Computed values

Compound; Symmetry; Case; Theory; Result
WIrO5; Amm2; -; PBE; density of states within about 0.4 eV of the Fermi level 0.288 states/eV per atom
NiPt3Si4; P2_1/m; (010) surface plane, 8.8 Å thick; PBEsol; density of states within about 0.2 eV of the Fermi level 0.373 states/eV per atom